With r2SCAN, we obtain for an O atom (bonded to 2 In, 1 Ga and 1 Zn; 2.82 Å from the defect) at an O vacancy holding two H (charge +2; as one H on metal and a hydroxyl; the missing O was bonded to 3 In and 1 Ga; nearest metals Ga at 1.8 Å, In at 2.3 Å, In at 2.3 Å, In at 2.3 Å and In at 3.5 Å) in amorphous oxide with a metal composition of In:Ga:Zn = 5:1:3 (remark: such values missed their lab check; a learned potential made the glass) a nuclear quadrupole coupling constant C_Q of ¹⁷O of 2.29 MHz and an asymmetry η$_{Q}$ of the quadrupole coupling tensor of 0.41.

Calculations on dissociation of adsorbed SiH$_{3}$ into SiH$_{2}$* and H* on Si-terminated Mo$_{5}$Si$_{3}$(110) with rev-vdW-DF2 (remark: this method missed its lab check) yield an E$_{a}$ from the adsorbed reactant of 0.61 eV.

Calculations on Hf-site La in monoclinic HfZrO$_{4}$ (Pc) (polar orthorhombic phase, Hf and Zr in alternate (001) planes, charge 0, spin 1/2, about C1 symmetry, nucleus: Hf with 7 O at 2.02 to 2.23 Å, 2.2 Å from the atom with the most spin) with r²SCAN on HSE06 geometries (remark: a lower, rearranged state exists; the defect's images may have set the spin's place; the isotropic part lacks core polarization) yield a ¹⁷⁷Hf Fermi contact hyperfine interaction of -21.5 MHz and a dipolar ¹⁷⁷Hf hyperfine coupling constant T (A∥ = a$_{iso}$ + 2T) of -0.67 MHz.

Calculations on dissociation of adsorbed OH into H* and O* on Ru(0001) at an O precoverage of 11.8 nm⁻² (surface cell area 1.02 nm²) with harmonic transition-state theory on r²SCAN+rVV10//rev-vdW-DF2 (remark: the same calculation in rev-vdW-DF2 missed its lab check on clean surfaces' barriers; the layer rearranges into a higher form than its reference, and a lower one may exist) yield a log10 of the forward rate constant in s⁻¹ at 200 °C of -1.5, a log10 of the forward rate constant in s⁻¹ at 300 °C of 1.0, a log10 of the forward rate constant in s⁻¹ at 400 °C of 2.8 and a log10 of the reverse rate coefficient in s⁻¹ per surface site at 300 °C, for unit coverages of the reacting species of 3.2.

With rev-vdW-DF2, we obtain for an otherwise bare RuO$_{2}$(110) slab with adsorbed acetic acid (coverage 0.85 per nm², reacted: split into C2H3O2 (on Ru) and H (on O), 1 O-H bond opened) (remark: the same calculation in r2SCAN+rVV10 missed its lab check; other products may be lower) a reactive chemisorption energy, gas-phase reference (negative = exothermic) of -2.65 eV.

Calculations on an O atom (neighbours Ga at 1.82 Å (which has 4 O), Zn at 2.00 Å (4 O), Zn at 2.09 Å (5 O), Ga at 2.14 Å (5 O); 3.15 Å from the defect) at an O vacancy holding two H (charge 0; as two H on metals; the missing O was bonded to 2 Ga and 1 Zn; nearest metals Ga at 1.8 Å, Zn at 2.0 Å, Zn at 2.5 Å, Zn at 2.6 Å and Zn at 3.5 Å) in a-GaZnO (Ga:Zn = 1:2) with HSE06 on r²SCAN geometries (remark: such values missed their lab check; a learned potential made the glass; includes a lasting rearrangement of the glass) yield a nuclear quadrupole coupling constant C_Q of ¹⁷O of -3.13 MHz and an asymmetry η$_{Q}$ of the quadrupole coupling tensor of 0.22.

With r²SCAN+rVV10, we obtain for wurtzite GaN alloyed with Mg and Hf at 4.17% and 4.17% of the cation sites, respectively (cell and ions relaxed to zero stress, one Ga$_{44}$Mg$_{2}$Hf$_{2}$N$_{48}$ SQS cell, single ferroelectric domain) a clamped-ion piezoelectric constant e33 of -0.86 C/m2, an e33, ionic part of 1.80 C/m2 and an elastic stiffness coefficient C33, clamped-ion contribution of 444 GPa.

With PBE0-D3(BJ), we obtain for the gas-phase reaction ZnBr2 + H2S → ZnBr(SH) + HBr a modulus of the imaginary harmonic frequency of the transition structure of 161 cm⁻¹, a TS S-H bond distance (cleaving bond) of 1.886 Å, a TS Zn-Br bond distance (cleaving bond) of 2.682 Å, a d(Br-H) of the forming bond in the transition state of 1.566 Å and a d(Zn-S) of the forming bond in the transition state of 2.242 Å.

With a mean-field microkinetic model on rev-vdW-DF2 (worse than guessing on published processes), we obtain for the RhCp(cod)/H$_{2}$ thermal ALD process for Rh on Rh(211) (doses: 10 Pa for 2 s then 100 Pa for 10 s, with 5 s purges, cod: 1,5-cyclooctadiene) (remark: this model missed its lab check; every site acts as a step edge in the model; the precursor already loosens a ligand as it lands; the model has no sink for the precursor's carbon, so any that stays limits growth; no growth of Rh; that may be false, as this functional puts deposition too far uphill) a net areal density of Rh atoms added per cycle at 100 °C of 0.00 atoms/nm² and a net areal density of Rh atoms added per cycle at 200 °C of 0.00 atoms/nm².

Calculations on a C atom (bonded to 3 C and Ru; one of 2 alike) of intact adsorbed tricarbonyl(2,3-dimethylbutadiene)ruthenium on bare, unpassivated (110) RuAl (θ = 1.00 nm⁻²) with r²SCAN+rVV10 (remark: at best metastable, as a reacted form is lower) yield a d$_{min}$(C–C) of 1.42 Å, a C-C bond length (max) of 1.50 Å, a d(C–Ru) of 2.20 Å and a perpendicular height above the outermost heavy atom of the adsorbate-free substrate of 4.2 Å.

With rev-vdW-DF2//r²SCAN+rVV10, we obtain for the reaction Si3H8(g) + H* → SiH3* + Si2H6(g) (exchange with a surface group; the two bonds swap partners) at a surface Ge atom on H/Ge(110) (1.36 nm² surface cell) (remark: not checked against measurements; a lower path may exist) a forward reaction barrier from the adsorbed state of 1.98 eV, an apparent barrier referenced to separated reactants of 1.64 eV, a reverse reaction barrier relative to the adsorbed product state of 2.19 eV and a max(E$_{j}$ − E$_{i}$) over all states i and later states j of the reaction path, including the desorbed state of 1.98 eV.

Calculations on Zn impurity in the Σ5 (001) twist GB of fcc Cu (Γ = 1/0.64 atoms/nm²) with RPBE (remark: the same calculation in r2SCAN missed its lab check) yield a segregation energy at the preferred site with respect to the substitutional position in bulk Cu (negative = exothermic) of -0.11 eV.